At the r2SCAN level, oxygen interstitial defect in a-In-Zn-O, In/Zn = 1/2 (EF at the CBM, referenced to ½O2) (remark: a learned potential made the glass; not checked against measurements, and a related check on crystals missed) shows a site-to-site standard deviation of the formation energy in charge state -2 of 0.35 eV.

According to optB88-vdW//rev-vdW-DF2, the reaction TiCpCl3* → TiCpCl2* + Cl* on Si-terminated C54-TiSi2(111) precovered with 7.3 CH3 per nm² (cell cross-section 1.36 nm^2) (remark: the same calculation in rev-vdW-DF2 missed its lab check on clean surfaces' barriers; the barrier may be too high, as the path starts above the reactants' lowest state; the surface itself rearranges; counts from the reactant's rearranged layer; the top may be too high, as its layer is in a higher form than the reactant's; may include a further rebuilding of the surface) has a transition-state energy referenced to the vapour-phase reactant of 0.38 eV.

According to RPBE//r2SCAN+rVV10, the reaction B(C2H5)3(g) → B(C2H5)2* + C2H5* (dissociative adsorption; B(C2H5)2 goes to the In adatom and C2H5 to the In rest atom) at an adatom and the nearest rest atom (bare In and bare In) on clean InN(0001)-2×2 with In adatoms (1.30 nm² cell) (remark: r2SCAN+rVV10 missed its lab check on barriers; its electronic state is in doubt; the path was followed in a higher electronic state) has an apparent activation energy (TS relative to the separated reactants) of 1.86 eV.

At the optB88-vdW//rev-vdW-DF2 level, the dissociation of adsorbed SiF2I2 into adsorbed SiF2I and I on Ni/Si-terminated NiSi(010) (b < a < c setting) (remark: not checked against measurements) shows an energy of reaction with all species adsorbed separately of -1.43 eV.

At the PBEsol on HSE06 geometries level, a cobalt substitutional on gallium in InGaZnO4 (indium gallium zinc oxide) (P2/m) (Ga and Zn ordered in rows, charge -1, spin 3/2, about Cs symmetry, nucleus: Zn with 4 O at 1.94 to 2.01 Å, 3.31 Å from the atom with the most spin, mean of 2 alike) (remark: the isotropic part lacks core polarization) shows a ⁶⁷Zn Fermi contact parameter a of 1.63 MHz and a ⁶⁷Zn anisotropic hyperfine constant b (A∥ = a + 2b) of 0.22 MHz.

According to harmonic transition-state theory on RPBE//rev-vdW-DF2, the reaction SiH2Cl2* → SiHCl2* + H* on Si-terminated CoSi2(111) precovered with 2.7 Me-amd per nm² (1.49 nm² cell, Me-amd: N,N'-dimethylacetamidinate) (remark: the layer has a lower arrangement that the search missed; the reactant is unbound in this method, so this means little) has a lg(k_fwd/s⁻¹) at 200 °C of 8.2, a lg(k_fwd/s⁻¹) at 300 °C of 8.9 and a lg(k_fwd/s⁻¹) at 400 °C of 9.4.

At the binary-encounter-Bethe (BEB) theory on G0W0 levels//ωB97X-D3(BJ) level, gaseous PhNHMe (name: N-methylaniline) (remark: not checked against measurements) shows a total ionisation cross section σ_ion for 8 eV electrons of 0.0732 Å², a total ionisation cross section σ_ion for 10 eV electrons of 0.695 Å², a total ionisation cross section σ_ion for 12 eV electrons of 1.61 Å², a total ionisation cross section σ_ion for 15 eV electrons of 3.64 Å², a total ionisation cross section σ_ion for 20 eV electrons of 7.83 Å² and a total ionisation cross section σ_ion for 30 eV electrons of 14.0 Å².

According to r2SCAN, an O atom (bonded to 1 In and 2 Ga; 3.57 Å from the defect) at an O vacancy (charge +2; the missing O was bonded to 3 Ga; nearest metals Ga at 2.1 Å, Ga at 2.4 Å, Ga at 2.5 Å, In at 3.2 Å and Ga at 3.3 Å) in amorphous In-Ga oxide (In:Ga = 1:2) (remark: not checked against measurements; a learned potential made the glass; without the cell's charged background, about 0.2 eV higher per unit of positive charge; with the core hole its sign may differ) has an O 1s binding energy shift in the initial-state approximation, relative to the O mean in the pristine film of 0.41 eV and a defect-induced initial-state shift in the O 1s binding energy of the same atom of 0.35 eV.

According to LAK on r2SCAN geometries, P-4m2 Si3Ge with 0.521% of the Si atoms replaced by P (1.9×10²⁰ cm⁻³) (ordered alloy, q = 0 dopants in a periodic supercell, 4 Si first neighbours, undoped-host r2SCAN lattice parameters, -42m site symmetry, scalar-relativistic) (remark: the same calculation in HSE06 missed its lab check; another form is close in energy, and other methods may prefer it; the sampled k-points may miss some valleys) has an optical effective mass of the undoped host with the same number of electrons added in a jellium background of 0.444 m0 and an unscreened plasma frequency of the undoped host with the same number of electrons in a jellium background of 0.765 eV.

According to HSE06, an iron substitutional on yttrium in Y3Al5O12 garnet (chemical potentials referenced to the elemental phases) (remark: a hybrid suits this metal reservoir poorly; not checked against measurements) has an E_form at the VBM (q = -2) of 15.93 eV.

According to rev-vdW-DF2, the reaction AlCpCl2* → AlCpCl* + Cl* on Al-terminated Ni2Al3(10-11) (remark: this method missed its lab check) has an Ea from the adsorbed reactant of 0.35 eV and a transition-state energy referenced to the vapour-phase reactant of -2.12 eV.

At the rev-vdW-DF2 level, adsorbed Ru(chd)(CO)3 → adsorbed Ru(cyclo[CH2CHCHCHCHCH])(CO)3 + adsorbed H on Ru(0001) pre-covered by CO at 3.8 nm⁻² (1.59 nm² cell, chd: 1,3-cyclohexadiene) shows a dTS(C-H), breaking bond of 1.41 angstrom, a ν_imag of the transition state (magnitude, slab frozen) of 564 cm^-1, a net atomic Bader charges summed over the adsorbate in the transition state of -0.81 e and a ZPE(TS) − ZPE(reactant state) of -0.19 eV.

At the r2SCAN on HSE06 geometries level, the complex formed by a silicon substitutional on indium and a phosphorus-on-indium antisite defect in InP (indium monophosphide) (charge +2, spin 1/2, about Cs symmetry, nucleus: In with 4 P at 2.54 to 2.62 Å, 2.62 Å from the atom with the most spin, mean of 2 alike) shows a net unpaired spin inside the atomic Voronoi polyhedron of 0.002 electrons.

At the r2SCAN+rVV10 level, one adsorbed Al atom at a B-type step (triangular microfacet) of Al(111) with an alternating Al–Mg step edge (remark: this method missed its lab check on metal adatoms; the added element's arrangement is assumed) shows an adatom adsorption energy at the lower step edge, referenced to the isolated atom (negative if bound) of -3.330 eV.

According to harmonic transition-state theory on r2SCAN+rVV10//rev-vdW-DF2, the reaction MoO2(acac)2* → MoO2(CH3C(O)CC(CH3)O)(acac)* + H* on Mo(110) precovered with 24.0 B per nm² (1.75 nm² cell, acac: acetylacetonate) (remark: the same calculation in rev-vdW-DF2 missed its lab check on clean surfaces' barriers; the barrier may be too high, as the path starts above the reactants' lowest state; the search may have missed a lower arrangement of the layer; may be too fast, as any rise to the separated fragments isn't counted) has a log10 of the reactive uptake coefficient per gas-surface collision at T = 300 °C of 0.0.

According to RPBE//r2SCAN+rVV10, the ligand transfer F* + TaCl5 → Cl* + TaFCl4, which hands Cl to a top Al atom (originally bonded to 3 O and 3 F) on (0001) surface of fluorinated α-Al2O3, 15.3 F atoms/nm² (1.37 nm^2 surface supercell) (remark: r2SCAN+rVV10 missed its lab check on barriers; a lower path may exist; a surface atom is also pulled from its site) has an activation energy from the adsorbed state of 2.17 eV, an energy of the transition state relative to the isolated reactants of 2.54 eV and an ETS − E_intermediate for the reverse step of 0.50 eV.

According to r2SCAN, a Ga atom (bonded to 4 O; 2.61 Å from the defect) at interstitial H (charge +1; as a hydroxyl; nearest metals Ga at 2.3 Å, Ga at 2.6 Å, In at 2.6 Å, In at 3.0 Å and Ga at 3.0 Å) in amorphous indium gallium zinc oxide with an atomic ratio of In:Ga:Zn = 2:3:1 (remark: such values missed their lab check; a learned potential made the glass) has a ⁷¹Ga quadrupole coupling constant (C_Q) of 9.1 MHz and an asymmetry parameter η of the electric field gradient tensor of 0.44.

According to HISS, the complex formed by a copper interstitial and a boron substitutional on silicon in alpha-quartz silicon(IV) oxide (M_tot = 1 μ_B at q = +1, M_tot = 0 μ_B at q = 0) (remark: such values missed their lab check) has a vertical PL energy, conduction band electron captured by the defect at q = +1 of 4.30 eV, a vertical optical transition energy for electron ionization at q = 0 of 6.95 eV, an Eem^vert (h⁺ capture, initial q = 0) of 2.02 eV and a vertical absorption energy for exciting a valence band electron to the defect at charge +1 of 4.68 eV.

According to HSE06 on r2SCAN+rVV10 geometries, Sr-substituted Pbca Hf0.5Zr0.5O2 (antipolar orthorhombic), Sr/(all cations) = 3.12%, compensating O vacancy site fraction = 1.56% (εxx = εyy = +1% referred to the polar phase's (001) plane, this phase's own lowest-energy orientation, one SQS realization, Zr16Hf15SrO63) (remark: not checked against measurements) has a theoretical VBM–CBM gap (counting any defect levels) of 5.59 eV.

At the r2SCAN + T-matrix and Boltzmann transport level, a nickel interstitial in diamond (carbon) (q = +1, 1 unpaired spin, defect density 1e20 cm⁻³, RTA at 300 K without phonon-carrier scattering) (remark: this method missed its lab check on dopants that give free carriers; leaves out scattering by the defect's spin or reorientation; may not be converged in the phonon mesh; rough, as its electronic state depends on the k-points; rough, as an atom is too loosely held to be harmonic) shows a phonon frequency at 50% thermal conductivity accumulation of 8.3 THz and a phonon mean free path at 50% cumulative thermal conductivity of 120 nm.

According to r2SCAN+rVV10, As-substituted zinc blende Al0.67Sc0.33N (4.17% of anion sites) (fully relaxed Al32Sc16N46As2 supercell, one special quasi-random structure) (remark: the same calculation in HSE06 missed its lab check) has a theoretical VBM–CBM gap (counting any defect levels) of 2.34 eV.

At the LDA + Kubo-Greenwood on PBEsol geometries level, Mo randomly substituted for Ni in NiAl (nickel monoaluminide) (Pm-3m) (Ni-site fraction 6%, overall site fraction 2.8/100, no phonons, direction-averaged) shows a ρ0 of 35.7 micro-ohm cm and a ratio of residual resistivity ρ0 to defect content of 13 μΩ cm per % of sites.

At the r2SCAN+rVV10 level, interfacial Ta in the Cu(111)/two-layer graphene coincidence supercell (a single solute atom per 0.66 nm², 12:13 in-plane cell ratio, misoriented by 16.1°, graphene strained -1.5%/-1.5%) (remark: the same calculation in r2SCAN missed its lab check; an idealized interface, with no sites tried inside the graphene) shows a Rice-Wang strengthening potency per solute atom for solute remaining on graphene after fracture (negative for an embrittler) of 5.54 eV and a ΔW_sep per unit area, solute residing on the graphene fracture face of 1.35 J/m^2.

At the HISS level, In on Al's site near the interface of Al2O3 on As-terminated In0.5Ga0.5As(001) (5.1 Å into the amorphous Al2O3 from interface 1, the upper As-terminated (001) face of In0.5Ga0.5As against Al2O3, at a site bonded to 5 O, Fermi level at the VBM of In0.5Ga0.5As, against tetragonal In and fcc Al) (remark: one site in one model; includes a wider rearrangement of the stack; a hybrid's energy for a metal is a doubtful reference; not checked against measurements) shows an E_f (q = -1) of 5.84 eV.